DFT results

hydroxylated (101) face of α-cristobalite SiO2 with 4.9 OH nm⁻² present as single silanols, loss peak (mostly the O-H stretch of weakly hydrogen-bonded OH bonded to Si; the lower in wavenumber of 2 such) in the infrared difference spectrum (after less before, reacting groups only, field normal to the surface, 20 cm-1 line width) of the step O-H* + Ru(EtCp)(dmpd) → O-Ru(dmpd)* + EtCpH (dmpd = 2,4-dimethylpentadienyl), cell area 1.6 nm² by r2SCAN+rVV10 (remark: not checked against measurements; the product may have lower forms) => infrared intensity lost (per cell, as that of one line of the same height) 18 km/mol